| Crystal | Space group | Method | Universal anisotropy |
|---|---|---|---|
| Ti5In6 | Immm | r2SCAN meta-GGA | 0.58 |
| tetragonal Ti5SnSb2 | I4/mcm, tetragonal | r2SCAN meta-GGA | 0.45 |
| Cu3MnSe4 | I-42m | r2SCAN meta-GGA | 1.1 |
| Ba4ScIr3O12 | R-3m | r2SCAN meta-GGA | 1.3 |
| rhombohedral NiCoTe6 | R-3, rhombohedral | r2SCAN meta-GGA | 1.8 |
| tetragonal Y2MgZn | P4/mmm, tetragonal | r2SCAN meta-GGA | 1.4 |
| orthorhombic Nb3AlB4 | Pmmm, orthorhombic | r2SCAN meta-GGA | 0.58 |
| rhombohedral Ti2V3Fe | R-3m, rhombohedral | r2SCAN meta-GGA | 0.29 |
| tetragonal SrAgIn6 | P4/mmm, tetragonal | r2SCAN meta-GGA | 0.13 |
| tetragonal Mg2ZrTi | P4mm, tetragonal | r2SCAN meta-GGA | 9.5 |
| tetragonal CoIn5 | I4/mcm, tetragonal | r2SCAN meta-GGA | 0.44 |
| tetragonal Y5Ir4Pd | P4/mmm, tetragonal | r2SCAN meta-GGA | 1.2 |
| orthorhombic TiV2Cr | Immm, orthorhombic | r2SCAN meta-GGA | 0.27 |
| monoclinic MnGe2 | C2/m, monoclinic | r2SCAN meta-GGA | 3.1 |
| Cu3Se2 | R32 | r2SCAN meta-GGA | 0.76 |
| tetragonal Ca2Pd4CuSb3 | P-4m2, tetragonal | r2SCAN meta-GGA | 0.96 |
| Hf4ZnAlC2 | P-6m2 | r2SCAN meta-GGA | 0.23 |
| tetragonal La4ScAg5 | P4/mmm, tetragonal | r2SCAN meta-GGA | 0.81 |
| tetragonal Mg2ZnGa | P4/mmm, tetragonal | r2SCAN meta-GGA | 12 |
| cubic Cu3Ni4ZrO12 | Im-3, cubic | r2SCAN+U | 0.03 |
| tetragonal Ta2Ru3 | I4/mmm, tetragonal | r2SCAN meta-GGA | 0.83 |
| TiCo4Au | F-43m | r2SCAN meta-GGA | 0.09 |
| tetragonal NbPd2Cu | I4/mmm, tetragonal | r2SCAN meta-GGA | 1.7 |
| MgZn5Ga8 | I-4 | r2SCAN meta-GGA | 0.88 |
| tetragonal CaLa3Au4 | I4/mmm, tetragonal | r2SCAN meta-GGA | 0.19 |
| RhPd7 | Fm-3m | r2SCAN meta-GGA | 0.65 |
| orthorhombic Sc2AgGa3 | Pmm2, orthorhombic | r2SCAN meta-GGA | 0.19 |
| tetragonal Pd4Cu | I4/mmm, tetragonal | r2SCAN meta-GGA | 1.9 |
| hexagonal Sc3Hf3MnTe2 | P-62m, hexagonal | r2SCAN meta-GGA | 0.62 |
| tetragonal Ta4FeRu3 | I4/mmm, tetragonal | r2SCAN meta-GGA | 0.18 |
| orthorhombic ZrTi2 | Cmcm, orthorhombic | r2SCAN meta-GGA | 0.31 |